{"compound": "BeCl2(s)", "system": "framework structure, space group I41/acd, 16 formula units per primitive cell", "method": "r2SCAN-D4//rev-vdW-DF2", "remark": "the same calculation in rev-vdW-DF2 missed its lab check on differences between like compounds; melting and decomposition are ignored", "decimal logarithm of the saturated vapour pressure in Pa at 25 °C": -8.5, "decimal logarithm of the saturated vapour pressure in Pa at 250 °C": 1.3, "decimal logarithm of the saturated vapour pressure in Pa at 300 °C": 2.5, "decimal logarithm of the saturated vapour pressure in Pa at 350 °C": 3.5, "sublimation temperature T_sub at a vapour pressure of 1 mmHg [K]": 555}
{"compound": "solid Zr2(C8H13O3)2(OiPr)6 (C8H13O3 has SMILES CC([O-])=CC(=O)OC(C)(C)C)", "system": "molecular solid, space group: P-1, formula units per primitive cell: 2", "method": "r2SCAN+rVV10//rev-vdW-DF2", "remark": "the same calculation in rev-vdW-DF2 missed its lab check on differences between like compounds; melting and decomposition are ignored; a very soft mode may overstate the entropy and pressure", "decimal logarithm of the saturated vapour pressure in Pa at 125 °C": -2.1, "decimal logarithm of the saturated vapour pressure in Pa at 175 °C": 0.7}
{"compound": "solid Hf2(thd)2(OiPr)6", "system": "molecular crystal in P-1, 1 formula unit in the primitive cell, disorder replaced by one ordered configuration", "method": "r2SCAN+rVV10//rev-vdW-DF2", "remark": "the same calculation in rev-vdW-DF2 missed its lab check on differences between like compounds; melting and decomposition are ignored; a very soft mode may overstate the entropy and pressure", "decimal logarithm of the saturated vapour pressure in Pa at 25 °C": -14.1, "decimal logarithm of the saturated vapour pressure in Pa at 200 °C": -0.9, "decimal logarithm of the saturated vapour pressure in Pa at 250 °C": 1.2, "decimal logarithm of the saturated vapour pressure in Pa at 300 °C": 3.0, "sublimation temperature T_sub at a vapour pressure of 1 mmHg [K]": 547}
{"compound": "HgI2(s)", "system": "structure: layered, space group: P42/nmc, formula units per primitive cell: 2", "method": "rev-vdW-DF2", "remark": "this method missed its lab check on differences between like compounds; melting and decomposition are ignored; the volume may be wrong, to judge by measurements; this functional's sublimation energies depend on the pseudopotentials", "decimal logarithm of the saturated vapour pressure in Pa at 25 °C": -2.0, "decimal logarithm of the saturated vapour pressure in Pa at 100 °C": 1.0, "decimal logarithm of the saturated vapour pressure in Pa at 150 °C": 2.4, "decimal logarithm of the saturated vapour pressure in Pa at 200 °C": 3.5, "sublimation temperature T_sub at a vapour pressure of 1 mmHg [K]": 413}
{"compound": "solid Cr(C5H4Me)2", "system": "molecular solid, space group: P21/c, formula units per primitive cell: 4", "method": "PBE0-D4//rev-vdW-DF2", "remark": "the same calculation in rev-vdW-DF2 missed its lab check on differences between like compounds; melting and decomposition are ignored; this method overstates metal-organics' vapor pressures, on average over tenfold", "decimal logarithm of the saturated vapour pressure in Pa at 25 °C": 2.0, "decimal logarithm of the saturated vapour pressure in Pa at 75 °C": 4.0, "decimal logarithm of the saturated vapour pressure in Pa at 125 °C": 5.4, "sublimation temperature T_sub at a vapour pressure of 1 mmHg [K]": 300}
{"compound": "solid Fe(C6H8P)(C5H5) (C6H8P has SMILES PCc1cc[cH-]c1)", "system": "molecular solid, space group: P21/c, formula units per primitive cell: 4", "method": "r2SCAN+rVV10//rev-vdW-DF2", "remark": "the same calculation in rev-vdW-DF2 missed its lab check on differences between like compounds; melting and decomposition are ignored", "decimal logarithm of the saturated vapour pressure in Pa at 25 °C": -0.8, "decimal logarithm of the saturated vapour pressure in Pa at 75 °C": 1.6, "decimal logarithm of the saturated vapour pressure in Pa at 125 °C": 3.3, "sublimation temperature T_sub at a vapour pressure of 1 mmHg [K]": 363}
{"compound": "solid Cu2(C9H19N2O)2 (C9H19N2O has SMILES CCOC(=NC(C)C)[N-]C(C)C)", "system": "molecular solid, space group: P21/c, formula units per primitive cell: 2", "method": "rev-vdW-DF2", "remark": "this method missed its lab check on differences between like compounds; melting and decomposition are ignored; this method overstates metal-organics' vapor pressures, on average over tenfold; a very soft mode may overstate the entropy and pressure; this functional's sublimation energies depend on the pseudopotentials", "decimal logarithm of the saturated vapour pressure in Pa at 100 °C": -0.1, "decimal logarithm of the saturated vapour pressure in Pa at 150 °C": 2.3}
{"compound": "solid C12H24B2O4 (SMILES CC1(C)OB(B2OC(C)(C)C(C)(C)O2)OC1(C)C)", "system": "molecular solid, space group P21/c, 2 f.u. per primitive cell, ordered approximation to the disordered crystal", "method": "rev-vdW-DF2", "remark": "this method missed its lab check on differences between like compounds; melting and decomposition are ignored; a very soft mode may overstate the entropy and pressure; this functional's sublimation energies depend on the pseudopotentials", "decimal logarithm of the saturated vapour pressure in Pa at 25 °C": -2.6, "decimal logarithm of the saturated vapour pressure in Pa at 75 °C": 0.1, "decimal logarithm of the saturated vapour pressure in Pa at 125 °C": 2.1, "decimal logarithm of the saturated vapour pressure in Pa at 175 °C": 3.7, "sublimation temperature T_sub at a vapour pressure of 1 mmHg [K]": 398}
{"compound": "solid C2H9B3Cl2N4 (SMILES CN(C)B1NB(Cl)NB(Cl)N1)", "system": "molecular solid, space group: P-1, formula units per primitive cell: 4", "method": "rev-vdW-DF2", "remark": "this method missed its lab check on differences between like compounds; melting and decomposition are ignored; a very soft mode may overstate the entropy and pressure; this functional's sublimation energies depend on the pseudopotentials", "decimal logarithm of the saturated vapour pressure in Pa at 25 °C": -0.9, "decimal logarithm of the saturated vapour pressure in Pa at 50 °C": 0.4, "decimal logarithm of the saturated vapour pressure in Pa at 100 °C": 2.4, "decimal logarithm of the saturated vapour pressure in Pa at 150 °C": 4.0, "sublimation temperature T_sub at a vapour pressure of 1 mmHg [K]": 364}
{"compound": "solid Ti(C15H39N4Si3)(NHtBu) (C15H39N4Si3 has SMILES C[Si](C)(C)[N-]CCN(CC[N-][Si](C)(C)C)CC[N-][Si](C)(C)C)", "system": "molecular crystal, space group Cc, 2 formula units per primitive cell, hypothetical packing copied from the Zr analogue, an ordered model of a disordered crystal", "method": "rev-vdW-DF2", "remark": "this method missed its lab check on differences between like compounds; melting and decomposition are ignored; this method overstates metal-organics' vapor pressures, on average over tenfold; this functional's sublimation energies depend on the pseudopotentials", "decimal logarithm of the saturated vapour pressure in Pa at 25 °C": -6.5, "decimal logarithm of the saturated vapour pressure in Pa at 150 °C": 0.5, "decimal logarithm of the saturated vapour pressure in Pa at 200 °C": 2.2, "decimal logarithm of the saturated vapour pressure in Pa at 250 °C": 3.7, "sublimation temperature T_sub at a vapour pressure of 1 mmHg [K]": 469}
{"compound": "solid Mn(C6H5O)(CO)3 (C6H5O has SMILES [O-]C=C1C=CC=C1)", "system": "molecular solid, space group: P21/c, formula units per primitive cell: 4", "method": "rev-vdW-DF2", "remark": "this method missed its lab check on differences between like compounds; melting and decomposition are ignored; this method overstates metal-organics' vapor pressures, on average over tenfold; this functional's sublimation energies depend on the pseudopotentials", "decimal logarithm of the saturated vapour pressure in Pa at 25 °C": -0.2, "decimal logarithm of the saturated vapour pressure in Pa at 75 °C": 2.2, "decimal logarithm of the saturated vapour pressure in Pa at 125 °C": 3.9, "sublimation temperature T_sub at a vapour pressure of 1 mmHg [K]": 347}
{"compound": "solid Sn(C7H11N2)2 (C7H11N2 has SMILES CN(C)Cc1ccc[n-]1)", "system": "molecular crystal, space group P21/c, 4 formula units per primitive cell", "method": "r2SCAN-D4//rev-vdW-DF2", "remark": "the same calculation in rev-vdW-DF2 missed its lab check on differences between like compounds; melting and decomposition are ignored; this method overstates metal-organics' vapor pressures, on average over tenfold", "decimal logarithm of the saturated vapour pressure in Pa at 25 °C": -4.1, "decimal logarithm of the saturated vapour pressure in Pa at 125 °C": 1.1, "decimal logarithm of the saturated vapour pressure in Pa at 175 °C": 2.7, "decimal logarithm of the saturated vapour pressure in Pa at 225 °C": 4.1, "sublimation temperature T_sub at a vapour pressure of 1 mmHg [K]": 428}
{"compound": "solid AlCe(OtBu)7", "system": "molecular crystal, space group R3, 1 formula unit per primitive cell", "method": "rev-vdW-DF2", "remark": "this method missed its lab check on differences between like compounds; melting and decomposition are ignored; this method overstates metal-organics' vapor pressures, on average over tenfold; this functional's sublimation energies depend on the pseudopotentials", "decimal logarithm of the saturated vapour pressure in Pa at 25 °C": -8.2, "decimal logarithm of the saturated vapour pressure in Pa at 175 °C": 0.7, "decimal logarithm of the saturated vapour pressure in Pa at 225 °C": 2.4, "decimal logarithm of the saturated vapour pressure in Pa at 275 °C": 3.8, "sublimation temperature T_sub at a vapour pressure of 1 mmHg [K]": 490}
{"compound": "solid C3H6AsN (SMILES C[As](C)C#N)", "system": "molecular solid, space group: P-1, formula units per primitive cell: 2", "method": "r2SCAN-D4//rev-vdW-DF2", "remark": "the same calculation in rev-vdW-DF2 missed its lab check on differences between like compounds; melting and decomposition are ignored; the crystal's vibrations may need more k-points", "decimal logarithm of the saturated vapour pressure in Pa at -25 °C": 0.8, "decimal logarithm of the saturated vapour pressure in Pa at 25 °C": 3.1, "decimal logarithm of the saturated vapour pressure in Pa at 75 °C": 4.8, "sublimation temperature T_sub at a vapour pressure of 1 mmHg [K]": 274}
{"compound": "solid Cr(C11H14)(CO)3 (C11H14 has SMILES CC1Cc2ccccc2C1C)", "system": "crystal of discrete molecules, P212121, 4 f.u. per primitive cell", "method": "PBE0-D4//rev-vdW-DF2", "remark": "the same calculation in rev-vdW-DF2 missed its lab check on differences between like compounds; melting and decomposition are ignored; this method overstates metal-organics' vapor pressures, on average over tenfold", "decimal logarithm of the saturated vapour pressure in Pa at 25 °C": -0.4, "decimal logarithm of the saturated vapour pressure in Pa at 50 °C": 0.9, "decimal logarithm of the saturated vapour pressure in Pa at 100 °C": 3.0, "decimal logarithm of the saturated vapour pressure in Pa at 150 °C": 4.6, "sublimation temperature T_sub at a vapour pressure of 1 mmHg [K]": 350}